Calculated properties

| Compound | Space group | Method | Remark | Result |
|---|---|---|---|---|
| ZrNbF6 | Fm-3m, no. 225 | mTASK | doubtful: a missing or small moment may come from starting with too little spin, or none | density of states N(E) averaged over approximately E_F ± 0.2 eV 1.241 states/eV per atom |
| Be4Te3Se | Amm2 | RS-DDH | - | calculated minimum direct energy gap 2.941 eV |